Computed values

[DFT-PBEsol] TiSb2 (titanium antimonide) (space group I4/mcm, tetragonal), Mo atom occupying a Ti lattice site, on 1 of 8 sublattice sites: substitution energy = 1.51 eV
[DFT-PBE] GeSi5 (space group P-3m1, trigonal), Sb atom occupying a Ge lattice site, on 1 of 6 sublattice sites: substitution energy = 1.09 eV
[DFT-PBE] ordered Zr0.25Hf0.75O2 (space group P2/m, monoclinic), Cl atom occupying an O lattice site (site 3 of 4), on 1 of 16 sublattice sites: substitution energy = 4.37 eV
[DFT-PBEsol] rhombohedral TiBaO3, Sb atom occupying a Ti lattice site, on 1 of 7 sublattice sites (remark: doubtful): substitution energy = 6.12 eV
[PET-OMat-S (machine-learned potential)] Zr2BC (space group R-3m, rhombohedral), Hf atom occupying a Zr lattice site, on 1 of 14 sublattice sites: substitution energy = -0.08 eV
[DFT-PBEsol] costibite CoSbS (space group Pmn21, orthorhombic), Nb atom occupying a Sb lattice site, on 1 of 8 sublattice sites: substitution energy = 0.67 eV
[DFT-PBEsol] ordered Ge0.875Si0.125 (space group P3m1, trigonal), Bi atom occupying a Si lattice site, on 1 of 4 sublattice sites (remark: doubtful): substitution energy = 0.89 eV
[PW91] antifluorite Li2Se, Cl atom occupying a Se lattice site, on 1 of 16 sublattice sites (remark: doubtful: it includes the strain energy of another functional's geometry): substitution energy = 1.29 eV
[DFT-PBE] Mg3Zn2O5 (space group R-3m), Bi substituting for Zn, 1 in 14 (remark: doubtful: it includes the strain energy of another functional's geometry): substitution energy = 3.71 eV
[DFT (r2SCAN)] ordered KBr0.75Cl0.25 (space group Im-3m, cubic), S atom occupying a Br lattice site, on 1 of 12 sublattice sites (remark: doubtful: it includes the strain energy of another functional's geometry): substitution energy = 3.20 eV
[PET-MAD-S 1.6 (machine-learned potential)] ordered Ge0.75Si0.25 (space group R3m, rhombohedral), Al atom occupying a Ge lattice site (next to 4 Ge), on 1 of 48 sublattice sites: substitution energy = 0.00 eV
[DFT-PBE] Na2CuTiS4 (space group P-6m2), Ta substituting for Ti, 1 in 4 (remark: doubtful: it includes the strain energy of another functional's geometry): substitution energy = 0.60 eV
[AM05] CoNiSi4 (cobalt nickel silicide) (space group P4/mmm, tetragonal), Ag atom occupying a Ni lattice site, on 1 of 4 sublattice sites (remark: doubtful: it includes the strain energy of another functional's geometry): substitution energy = 3.41 eV
[DFT (r2SCAN)] HfTi2N3 (space group I4/mmm), O substituting for N (next to 4 Hf and 2 Ti), 1 in 15: substitution energy = -1.43 eV
[DFT-PBEsol] A15 SnZr3, Sb atom occupying a Sn lattice site, on 1 of 8 sublattice sites: substitution energy = -0.20 eV
[SevenNet-l3i5+D3(BJ) (machine-learned potential)] ordered Ge1.5Si1.5N4 (space group R3, rhombohedral), O atom occupying a N lattice site (next to 3 Si), on 1 of 16 sublattice sites: substitution energy = -0.48 eV